- loss of one O atom from adsorbed MoO₂Br₂ to the Mo(110) surface, leaving MoOBr₂* and O*, at a CH₃ precoverage of 7.1 per nm², slab cell with a surface area of 1.12 nm²: optB88-vdW//rev-vdW-DF2 (remark: the same calculation in rev-vdW-DF2 missed its lab check on clean surfaces' barriers) Ea from the adsorbed reactant 0.94 eV, transition-state energy relative to the gas-phase reactant -2.11 eV, change in apparent activation energy relative to the clean surface, both measured from the gas phase 2.92 eV
- loss of one O atom from adsorbed HCHO to the Ru(10-15) surface, leaving CH₂* and O*: RPBE//rev-vdW-DF2 Ea from the adsorbed reactant 1.02 eV, transition-state energy relative to the gas-phase reactant -0.18 eV